Computed values

| compound | system | theory | remark | ionisation energy [eV] |
|---|---|---|---|---|
| GeSe | isolated sheet, two monolayers in the same orientation, germanium above germanium | LDA | doubtful | 5.6 |
| MoSeTe | isolated sheet, bilayer, one layer rotated by 180°, Te directly above Se | rev-vdW-DF2 | doubtful | 5.8 |
| HfSe2 | isolated sheet | PBE+D3(BJ) | - | 5.5 |
| Bi2Se3 | isolated sheet, bilayer, parallel stacking, Se over Bi | PBE+D4 | - | 5.6 |
| SiSSe | isolated sheet, bilayer, parallel stacking, Se over S | LDA | doubtful | 6.0 |
| CdBr2 | isolated sheet, bilayer, parallel stacking, Br above subsurface Br | r2SCAN+D3(BJ) | - | 7.6 |
| InS | isolated sheet, bilayer, one layer rotated by 180°, S directly above In | BLYP | - | 5.9 |
| InGaSSe | sheet | HSE06@PBE | doubtful | 6.4 |
| MnBi2Te4 | isolated sheet | r2SCAN+rVV10 | - | 5.0 |
| WSeTe | isolated sheet, bilayer, parallel stacking, Se over Te | LDA | doubtful | 4.3 |
| MoS2 | isolated sheet, two monolayers in the same orientation, sulfur above sulfur | rev-vdW-DF2 | - | 5.9 |
| PtSe2 | isolated sheet, bilayer, parallel stacking, Se above subsurface Se | PBE+rVV10L | - | 4.8 |
| InGaS2 | isolated sheet, double layer, 180° relative rotation, S facing a hollow of the other layer | SCAN | doubtful | 5.9 |
| Ga2SeS | isolated sheet, bilayer, parallel stacking, S over Se | PBE+D3(BJ) | doubtful | 5.5 |
| WS2 | isolated sheet, two monolayers in the same orientation, sulfur above sulfur | PBE+D3(BJ) | - | 5.5 |
| SnBiSbTe4 | isolated sheet, bilayer, parallel stacking, Te above subsurface Te | rVV10 | doubtful | 5.1 |
| Ge2SbBiSe5 | isolated sheet, bilayer, parallel stacking, Se over Sb | LDA | doubtful | 5.4 |
| BP | isolated sheet, parallel-stacked bilayer with B in the hollow position | LDA | doubtful | 5.3 |
| GeSb2S4 | isolated sheet | MS2 | doubtful | 5.1 |
| SnSSe | isolated sheet, two monolayers in the same orientation, sulfur above sulfur | LDA | doubtful | 6.0 |
| AsSbSe2Te | isolated sheet, bilayer, one layer rotated by 180°, Se directly above As | LDA | doubtful | 5.3 |
| BiSbSTe2 | isolated sheet | PBE+D3(BJ) | doubtful | 5.1 |
| HfSSe | isolated sheet | rSCAN | doubtful | 6.1 |
| PbI2 | sheet, two layers, parallel, I over I | PBE+D3(BJ) | - | 6.2 |